At the r2SCAN+rVV10//rev-vdW-DF2 level, HCOOH* → COOH* + H* on Mo(110) precovered with 2.7 N(CH₃)₂/nm² (slab area 1.12 × 10⁻¹⁴ cm² per cell) (remark: the same calculation in rev-vdW-DF2 missed its lab check on clean surfaces' barriers; any barrier to entering the layer is left out) shows a transition-state energy referenced to the vapor-phase reactant of -1.52 eV.